Simulation summary

compound & space group & functional & result \\
\hline
Ba$_3$C$_2$N$_4$ & Immm & r2SCAN & average Bader volume per Ba atom 29.3 Å^3; average Bader volume per C atom 7.5 Å^3; average Bader volume per N atom 17.3 Å^3 \\
SnPu$_2$Na$_3$S$_6$ & C2/m & r2SCAN & formation energy per atom -1.6 eV atom⁻¹ \\
Tb2TeS2 & Immm & r2SCAN+rVV10 & Tb 5d electron count per atom (filled states) 1.8; Te 5s electron count per atom (filled states) 1.7; mean energy of the filled tellurium 5s states measured from the valence band edge -9.77 eV; Te 5p electron count per atom (filled states) 4.7; mean energy of the filled tellurium 5p states measured from the valence band edge -1.17 eV; S 3p electron count per atom (filled states) 4.7 \\
WDyC$_2$ & Pnma & r2SCAN & average Bader charge of Dy 1.73 e; average Bader charge of W 1.61 e; average Bader charge of C -1.67 e \\
Mg3ZnGa & P1 & r2SCAN & plasma frequency ω$_p$ 5.36 eV; Fermi-surface rms average of v$_F$ 7.98 ×10⁵ m/s; bulk resistivity × electron mean free path 14.7 ×10⁻¹⁶ Ω m²; lowest Drude plasma frequency 4.35 eV; maximum plasma frequency 6.30 eV; ρλ product along the best axis 11.6 ×10⁻¹⁶ Ω m² \\
Y4AgSeS2 & P2/m & r2SCAN & closest Y–S contact distance 2.78 Å; closest Y–Se contact distance 2.90 Å; closest Ag–Y contact distance 2.91 Å \\
C$_{16}$H$_{18}$ClNO$_3$ & P2$_1$ & r2SCAN+rVV10 & V$_{zz}$ at the N nucleus 2.66 ×10²¹ V/m²; asymmetry parameter η of the N EFG tensor 0.28; magnitude of C$_Q$(N) 1.32 MHz; maximum nitrogen nuclear quadrupole resonance (NQR) frequency 1.08 MHz; V$_{zz}$ at the Cl nucleus 34.8 ×10²¹ V/m²; asymmetry parameter η of the Cl EFG tensor 0.09 \\
Cu3TcBr2F6 & C2/m & r2SCAN & magnetization 0.11 T; Fermi-level spin polarization 100 % \\
InAuTe & P3m1 & r2SCAN+rVV10 & average Bader volume per Au atom 24.6 Å^3; average Bader volume per In atom 19.8 Å^3; average Bader volume per Te atom 29.8 Å^3 \\
VTiF$_6$ & Fm$\bar{3}$m & r2SCAN+U & ratio of bulk to shear moduli (K/G) 2.16; longitudinal sound velocity 7.12 km s⁻¹; shear sound velocity 3.81 km s⁻¹; Debye sound velocity v$_D$ 4.26 km s⁻¹; Debye temperature (Θ$_D$) 514 K; minimum lattice thermal conductivity 1.3 W/(m K) \\
CaBe$_2$P$_2$O$_8$ & P2$_1$/c & r2SCAN & density of states effective mass for electrons 0.55 m_e; effective density of states in the conduction band at room temperature 1e+19 cm⁻³; energy of the next conduction band above the lowest one 0.74 eV; m$_h$* 11 m_e; hole density-of-states effective mass 12 m_e; 300 K effective density of valence-band states N$_V$ 1e+21 cm⁻³ \\
TaHf$_5$Si$_4$ & P4/m & r2SCAN & average Bader volume per Hf atom 15.1 Å^3; average Bader volume per Ta atom 19.2 Å^3; average Bader volume per Si atom 20.0 Å^3 \\
ZrAc$_2$P$_2$N$_6$ & R$\bar{3}$m & r2SCAN & in-plane electron effective mass m*$_{ab}$ 0.92 m_e; effective mass of electrons along the crystallographic c axis 0.49 m_e \\
GaCuSrBa & R3m & r2SCAN+rVV10 & average Bader volume per Ba atom 43.7 Å^3; average Bader volume per Sr atom 37.5 Å^3; average Bader volume per Cu atom 24.9 Å^3; average Bader volume per Ga atom 33.0 Å^3 \\
CoBa$_2$Cl$_6$ & P2$_1$/c & r2SCAN+U+rVV10 & average Bader volume per Ba atom 25.6 Å^3; average Bader volume per Co atom 10.6 Å^3; average Bader volume per Cl atom 28.6 Å^3 \\
ordered Sr$_{1.5}$Ca$_{0.5}$Mg & P4/mmm & r2SCAN & stiffness coefficient c$_{11}$ 26.5 GPa; stiffness coefficient c$_{12}$ 12.6 GPa; stiffness coefficient c$_{13}$ 14.8 GPa; stiffness coefficient c$_{33}$ 22.9 GPa; stiffness coefficient c$_{44}$ 17.5 GPa; stiffness coefficient c$_{66}$ 15.3 GPa \\